Computed values

| formula | symmetry | method | energy of formation [eV/atom] |
|---|---|---|---|
| Fe2Co4PbSi | R-3m | MACE-MPA-0 (machine-learned potential) | -0.01 |
| Pb3Al | P-6m2, hexagonal | SevenNet-l3i5 (machine-learned potential) | 0.13 |
| NaAlTe2 | I4/mcm, tetragonal | MACE-MPA-0 (machine-learned potential) | -0.71 |
| LiAsSe2 | Cc, monoclinic | DFT (PBEsol) | -0.56 |
| VAl5 | R-3c, rhombohedral | PET-OMat-S (machine-learned potential) | -0.16 |
| Pb3ZnO4 | P4/mmm, tetragonal | rVV10 | -1.14 |
| Ag6ZnAl | P4/mmm, tetragonal | DFT (PBE) | -0.04 |
| TaNb2W4Al | P4/mmm | PET-MAD-S 1.6 (machine-learned potential) | 0.00 |